DFT results

Within transition-state theory on rev-vdW-DF2//r2SCAN+rVV10, the reaction Mo(NtBu)2(NMe2)2 → Mo(NtBu)2(NMe2)* + NMe2* (Mo(NtBu)2(NMe2)2 = bis(tert-butylimido)bis(dimethylamido)molybdenum) at a full inhibitor layer of aniline (bound by aniline → C6H6N* + ½ H2; 2.0 per nm²) on W (110), bare (1.48 nm² cell, gas at 10 Pa) (remark: not checked against measurements; an unconfirmed saddle; the product can fall back, so it assumes a further step that takes 1 s; with estimated vibrations) is found to have a log10(net TOF / s⁻¹) at 150 °C, without competing reactions of -19.5, a log10(net TOF / s⁻¹) at 250 °C, without competing reactions of -19.5 and a log10(net TOF / s⁻¹) at 350 °C, without competing reactions of -19.5. The band of the antisymmetric C-H stretch of CH3 bonded to C (mixed with the C-H stretch of CH2 bonded to C and N; the lower in wavenumber of 2 such; 8 modes per cell) at the reacting site after the step Hf(NEtMe)4 → Hf(NEtMe)3* + NEtMe* on bare α-quartz SiO2(0001), closed by siloxane bridges (1.4 nm² cell) was studied in r2SCAN+rVV10 (remark: not checked against measurements; the product may have lower forms), where its absolute IR intensity A per cell (E-field perpendicular to the surface) equals 27 km/mol. Within r2SCAN on r2SCAN+rVV10 geometries, a slab model of the orthorhombic Pca21 Hf0.5Zr0.5O2 (100) surface (free-standing, 7 cation layers) (polar axis c, Hf and Zr in alternate planes, bare) (remark: not checked against measurements) is found to have a surface energy (mean of both faces) of 1.60 J/m2, an energy difference E − Em (m: bulk monoclinic P21/c phase) of 419.4 meV per cation, a parent bulk phase energy with the monoclinic (P21/c) bulk set to zero of 54.6 meV per cation and a vacuum level (VL) offset of the +P face with respect to the −P face of -0.24 eV. gaseous In(CH2SiMe3)Cl2 (name: dichloro(trimethylsilylmethyl)indium) was studied in PBE0-D3(BJ)//ωB97X-D3(BJ) (remark: not checked against measurements), where its ionization energy without geometry relaxation equals 9.60 eV, its adiabatic ionisation potential (AIP) equals 8.99 eV, its vertical electron affinity equals 0.30 eV, its AEA equals 1.72 eV and its negative-ion vertical detachment energy equals 2.63 eV. pyridine adsorbed on bare α-MoO3(010) (coverage 0.77 per nm², intact) was studied in RPBE-D3//r2SCAN+rVV10, where its adsorption energy E_ads (negative = exothermic) equals -0.31 eV. the gas-phase dissociative ionization e⁻ + MoFCl3 → MoCl3 + F⁺ + 2 e⁻ was studied in CCSD(T)//ωB97X-D3(BJ) (remark: not checked against measurements), where its 0 K thermochemical threshold energy equals 21.91 eV. the reaction H2* + Cl* → HCl* + H* on Si-terminated C54-TiSi2(111) was studied in harmonic transition-state theory on optB88-vdW//rev-vdW-DF2 (remark: the same calculation in rev-vdW-DF2 missed its lab check on barriers; DFT didn't follow the whole path), where its common logarithm of the rate constant of the forward reaction in s⁻¹ per site, at 200 °C and unit coverages equals 0.0, its common logarithm of the rate constant of the forward reaction in s⁻¹ per site, at 300 °C and unit coverages equals 1.6, its common logarithm of the rate constant of the forward reaction in s⁻¹ per site, at 400 °C and unit coverages equals 2.8 and its log10(k_rev/s⁻¹) at 300 °C, per site at unit coverages equals 9.3. Al-segregated Mo(110)/3C-SiC(111) coincidence interface, Si-terminated (one solute atom per 0.84 nm², matched at 6:5 surface cells, rotated by 19.5°, SiC strained by 2.3% and 0.2%) was studied in RPBE (remark: not checked against measurements; an idealized interface, with no sites tried inside the SiC), where its segregation energy at the most stable site, relative to a substitutional site in bulk Mo (negative = favorable segregation) equals 0.10 eV. Within r2SCAN+rVV10, the reaction MoO2Br2 → MoO2Br2* (in which the surface's Si-N bond parts) at a full inhibitor layer of acetylacetone (enol) (bound by Hacac + NH2* → C5H7O2* + NH3; 3.4 per nm²), less one molecule per cell, on a-Si3N4 with an areal density of 4.3 per nm² for NH2 and 4.3 per nm² for NH (1.16 nm² cell) (remark: an unconfirmed saddle; one patch of a glass that a learned potential made; the slab has a lower form) is found to have an atoms-in-molecules (AIM) charge of the reacting Si atom at the transition state of 3.11 e, an atoms-in-molecules (AIM) charge of the reacting N atom at the transition state of -1.29 e, an atoms-in-molecules (AIM) charge of the reacting Mo atom at the transition state of 2.40 e and an atoms-in-molecules (AIM) charge of the reacting O atom at the transition state of -1.20 e. A surface Rh atom (bonded to 9 Rh, and to Cl and Ti of the adsorbate; 0.1 Å above the adsorbate-free surface's top heavy atom; one of 2 alike) beside the adsorbed product of the step TiCl4 → TiCl3* + Cl* on bare (111)-oriented rhodium surface (coverage 1.01 per nm²) was studied in PBEsol ΔSCF on r2SCAN+rVV10 geometries (remark: its lab check passed, but had no case like this; the product may have lower forms), where its Rh 3d5/2 binding energy (referenced to the Fermi level, calibrated to one measured line) equals 306.98 eV and its Rh 3d5/2 binding energy shift relative to the substrate peak equals -0.24 eV. the gas-phase dissociation PhCF3⁺ → C7H4F3⁺ (SMILES FC(F)(F)c1[c]cccc1) + H (parent molecule: trifluoromethylbenzene) was studied in ωB97M-V//ωB97X-D3(BJ) (remark: not checked against measurements), where its energy of dissociation at 0 K equals 4.01 eV. the reaction RuCl2(CO)3(g) + 2 SiH(CH3)3(g) → Ru(s) + 2 SiCl(CH3)3(g) + 3 CO(g) + H2(g) was studied in ωB97M-V with measured sublimation enthalpies (remark: this method missed its lab check), where its reaction enthalpy at 298 K equals -1.53 eV. Within hybrid DFT (HSE06), Mo on Si's site in free-standing monolayer MoSi2N4 (remark: a charge is only barely stable) is found to have a stable charge state at midgap Fermi level of 0.00 e, a maximum stable defect charge q_max of 1 e and a lowest accessible stable charge state q of -1 e. the Mo vacancy on Mo/Si-terminated A15 Mo3Si(100) (ideal cut, lowest-energy termination) was studied in DFT (r2SCAN) (remark: not checked against measurements), where its effective formation energy (stoichiometric bulk reference, 300 °C) equals 0.86 eV. Within r2SCAN+rVV10, Mo(110)-supported Ag6 cluster (lowest form found, unreacted with the surface) (remark: this method missed its lab check) is found to have a per-atom dissociation energy of the supported cluster into isolated adatoms of 0.19 eV, a dissociation energy for loss of one atom as an isolated adatom of 0.30 eV, an excess energy per atom relative to the bulk metal of -0.09 eV, an Eb/n relative to isolated gas-phase atoms (positive = bound) of 3.26 eV, an energy cost of dividing into two surface-bound clusters with 4 and 2 atoms of 0.46 eV and an energy cost of dividing into two surface-bound clusters with 3 and 3 atoms of 0.50 eV. Within RPBE//rev-vdW-DF2, TiI3 adsorbed on the Al-terminated Al3Ti(110) surface (remark: the same calculation in rev-vdW-DF2 missed its lab check on binding energies) is found to have a ΔG_ads (harmonic approximation, 200 °C, 10 Pa) of -0.36 eV, a ΔG_ads (harmonic approximation, 300 °C, 10 Pa) of -0.07 eV and a ΔG_ads (harmonic approximation, 400 °C, 10 Pa) of 0.20 eV.